Task: estimate the transition-state theory on HSE06-D3(BJ)//r2SCAN+rVV10 result for the reaction Mo(C6H6)* + H2 → MoH(C6H6·H)* on amorphous Si3N4 with 4.3 NH2 and 4.3 NH per nm², carrying the product of Mo(C6H6)2 → Mo(C6H6)* + C6H6 (1.16 nm² surface unit cell, gas-phase pressure of 10 Pa) (remark: not checked against measurements; a lower path may exist; includes a rearrangement of the surface; its edge-sharing tetrahedra may be unusually reactive; its electronic state is in doubt; one patch of a glass that a learned potential made; the adsorbed molecule has a nearly broken bond; the precursor's own reaction is doubtful; the product can fall back, so it assumes a further step that takes 1 s; the slab has a lower form; with estimated vibrations).
Answer: lg(r_net / s⁻¹) per site, competing pathways excluded, T = 150 °C -12.2, lg(r_net / s⁻¹) per site, competing pathways excluded, T = 250 °C -11.8, lg(r_net / s⁻¹) per site, competing pathways excluded, T = 350 °C -11.6 and lg(r_net / s⁻¹) per site, competing pathways excluded, T = 450 °C -11.4

Task: estimate the transition-state theory on r2SCAN+rVV10 result for the reaction HfI4 → HfI3* + I* on a-HfO₂ with a surface OH coverage of 6.7 per nm² (1.19 nm² surface unit cell, gas-phase pressure of 10 Pa) (remark: this method missed its lab check on sticking probabilities; one patch of a glass that a learned potential made; the product can fall back, so it assumes a further step that takes 1 s).
Answer: lg(r_net / s⁻¹) per site, competing pathways excluded, T = 150 °C -5.0, lg(r_net / s⁻¹) per site, competing pathways excluded, T = 250 °C -4.1, lg(r_net / s⁻¹) per site, competing pathways excluded, T = 350 °C -3.5 and lg(r_net / s⁻¹) per site, competing pathways excluded, T = 450 °C -3.1

Task: estimate the transition-state theory on rev-vdW-DF2//r2SCAN+rVV10 result for the reaction O-H* + MoO2Cl2 → O-MoO2Cl* + HCl at a full inhibitor layer of trimethoxy(propyl)silane (bound by Si(nPr)(OMe)3 + H* → SiC5H13O2* + CH4O; 2.8 per nm²) on a-SiO₂ with a surface OH coverage of 4.1 per nm² (1.45 nm² surface unit cell, gas-phase pressure of 10 Pa) (remark: not checked against measurements; one patch of a glass that a learned potential made; the slab has a lower form; with estimated vibrations).
Answer: lg(r_net / s⁻¹) per site, competing pathways excluded, T = 250 °C -12.7, lg(r_net / s⁻¹) per site, competing pathways excluded, T = 400 °C -10.1 and lg(r_net / s⁻¹) per site, competing pathways excluded, T = 550 °C -8.5

Q: What does transition-state theory on r2SCAN+rVV10 give for the reaction Ru(EtCp)2 → C14H17Ru* + H* (by C-H scission; Ru(EtCp)2 = bis(ethylcyclopentadienyl)ruthenium) at a full inhibitor layer of 1,2-ethanedithiol (bound by ethanedithiol → C2H5S2* + ½ H2; 3.2 per nm²), less one molecule per cell, on clean Ru(0001) (1.57 nm² surface unit cell, gas-phase pressure of 10 Pa) (remark: not checked against measurements; assumes that the H is carried off; with estimated vibrations)?
A: The lg(r_net / s⁻¹) per site, competing pathways excluded, T = 150 °C is 4.2, the lg(r_net / s⁻¹) per site, competing pathways excluded, T = 250 °C is 4.1 and the lg(r_net / s⁻¹) per site, competing pathways excluded, T = 350 °C is 4.1.

Task: estimate the transition-state theory on ωB97M-V//r2SCAN+rVV10 result for the reaction Mo(CO)6 → Mo(CO)5* + CO at a full inhibitor layer of hexanethiol (bound by HexSH + OH* → C6H13S* + H2O; 4.5 per nm²) on a-Al₂O₃ with a surface OH coverage of 7.2 per nm² (1.11 nm² surface unit cell, gas-phase pressure of 10 Pa) (remark: not checked against measurements; from a constrained structure, not a true saddle; one patch of a glass that a learned potential made; the final products' energy is unknown; the slab has a lower form; with estimated vibrations).
Answer: lg(r_net / s⁻¹) per site, competing pathways excluded, T = 150 °C -56.4, lg(r_net / s⁻¹) per site, competing pathways excluded, T = 250 °C -45.7 and lg(r_net / s⁻¹) per site, competing pathways excluded, T = 350 °C -38.4

Task: estimate the transition-state theory on rev-vdW-DF2//r2SCAN+rVV10 result for the reaction C5H7O2* + NH3 → Hacac + NH2* at a full inhibitor layer of acetylacetone (enol) (bound by Hacac → C5H7O2* + ½ H2; 2.7 per nm²) on clean W(110) (1.48 nm² surface unit cell, gas-phase pressure of 10 Pa) (remark: r2SCAN+rVV10 missed its lab check on layers' densities and losses; the loss may only thin the layer).
Answer: lg(r_net / s⁻¹) per site, competing pathways excluded, T = 150 °C -12.2, lg(r_net / s⁻¹) per site, competing pathways excluded, T = 250 °C -8.4, lg(r_net / s⁻¹) per site, competing pathways excluded, T = 350 °C -5.8 and lg(r_net / s⁻¹) per site, competing pathways excluded, T = 450 °C -3.9